DFT results

[HSE06] NbRuCo [P6₃/mmc]: density of states within about 0.2 eV of the Fermi level = 0.453 states/eV per atom, shear modulus (Hill average) = 128.3 GPa, Young's modulus (Hill average) = 333.6 GPa, elastic constant C11 = 494.0 GPa, elastic constant C12 = 199.2 GPa, elastic constant C13 = 163.3 GPa
[MS-PBEl] W₂CoPtSi₂ [R-3m]: density of states within about 0.2 eV of the Fermi level = 0.801 states/eV per atom
[LDA] LiIr2AgO6 [R3]: density of states within about 0.2 eV of the Fermi level = 0.624 states/eV per atom
[PBEsol] MgCd₃ [Pmmn], on the lattice of MgAg3: density of states within about 0.2 eV of the Fermi level = 0.199 states/eV per atom
[HSE06] VCr₇ [P4/mmm]: density of states within about 0.2 eV of the Fermi level = 0.460 states/eV per atom
[LDA] Mg₃Sc₂Co₂ [C2/m], -2.4% uniaxial strain along [001]: density of states within about 0.2 eV of the Fermi level = 0.694 states/eV per atom
[PBEsol] Y₂Ir₆B [Fm-3m], +2% biaxial strain in the (001) plane, other dimensions held: density of states within about 0.2 eV of the Fermi level = 0.482 states/eV per atom, energy relative to the unstrained cell = 19.97 meV/atom, mean in-plane stress, positive in tension = 10.06 GPa
[GAM] Sc3Cu4 [I4/mmm]: density of states within about 0.2 eV of the Fermi level = 0.837 states/eV per atom, spin polarisation near the Fermi level = 14.15 %, largest spin moment on one atom = 0.139 μB
[rSCAN] CsHg₂P [I4₁/amd]: density of states within about 0.2 eV of the Fermi level = 0.585 states/eV per atom
[MS0] RuCo₄Ni₃ [Pmmm]: density of states within about 0.2 eV of the Fermi level = 0.933 states/eV per atom, spin polarisation near the Fermi level = -6.78 %, largest spin moment on one atom = 1.931 μB
[LDA] Hf₂ZrTiN₄ [C2/m], +2% uniaxial strain along [100], other dimensions held: density of states within about 0.2 eV of the Fermi level = 0.371 states/eV per atom
[r2SCAN] BaBiS₃ [Pm-3m]: density of states within about 0.2 eV of the Fermi level = 0.490 states/eV per atom, shear modulus (Hill average) = 28.32 GPa, Young's modulus (Hill average) = 71.83 GPa, elastic constant C11 = 110.9 GPa, elastic constant C12 = 22.00 GPa, elastic constant C44 = 20.78 GPa
[vdW-DF3-opt1] La2CuAu3Sn4 [P-4m2]: density of states within about 0.2 eV of the Fermi level = 0.384 states/eV per atom
[LDA] BaPdCuGa [R3m]: density of states within about 0.2 eV of the Fermi level = 0.646 states/eV per atom
[PBEsol] Ta₃W₂Nb₃ [Imm2], on the lattice of Ta3W2Mo3: density of states within about 0.2 eV of the Fermi level = 0.961 states/eV per atom
[HSE06] anti-CdI2-type Ti2O [P-3m1]: density of states within about 0.2 eV of the Fermi level = 0.227 states/eV per atom, mean Fermi velocity = 6.007 10⁵ m/s
[SCAN+rVV10] VAl₂Mo₂C₅ [R3m]: density of states within about 0.2 eV of the Fermi level = 0.393 states/eV per atom
[LDA] Co₂Ni₇ [P-31m]: density of states within about 0.2 eV of the Fermi level = 1.277 states/eV per atom, spin polarisation near the Fermi level = -74.45 %, largest spin moment on one atom = 1.617 μB
[MS-PBEl] CaOsCoC₂ [I-4m2]: density of states within about 0.2 eV of the Fermi level = 0.469 states/eV per atom
[r2SCAN] MoIr₇ [P-6m2]: density of states within about 0.2 eV of the Fermi level = 0.938 states/eV per atom, shear modulus (Hill average) = 164.4 GPa, Young's modulus (Hill average) = 429.4 GPa, elastic constant C11 = 633.8 GPa, elastic constant C12 = 221.6 GPa, elastic constant C13 = 233.7 GPa
[rVV10] Ti₃Se₂Te₄ [P-6m2]: density of states within about 0.2 eV of the Fermi level = 0.618 states/eV per atom
[r2SCAN+SOC] CdCrRh₂ [P4/mmm] (remark: doubtful: a missing or small moment may come from starting with too little spin, or none): density of states within about 0.2 eV of the Fermi level = 0.831 states/eV per atom
[SCAN+rVV10] Ru₃Ni₂ [R-3m]: density of states within about 0.2 eV of the Fermi level = 1.080 states/eV per atom, spin polarisation near the Fermi level = -26.92 %, largest spin moment on one atom = 0.703 μB
[SCAN+rVV10] Po [P3₂21] (remark: doubtful: it relaxed to a cell whose proportions differ from the given one's by over 8%): density of states within about 0.2 eV of the Fermi level = 0.475 states/eV per atom, mean Fermi velocity = 10.37 10⁵ m/s